DFT (PBE) run on CoNi3B2(110) surface (space group Fmm2), slab thickness = 5.4 Å finished: work function = 4.81 eV
DFT-LDA run on NaCrSe2(11-20) surface (space group R-3m), slab thickness = 5.7 Å finished: work function = 4.18 eV
DFT (PBEsol) run on ZrNbCN(11-20) surface (space group P3m1), slab thickness = 9.4 Å finished: work function = 3.65 eV
DFT (PBE) run on Ti2CrN3 (space group Immm), (010) surface, 8.4 Å film finished: work function = 3.37 eV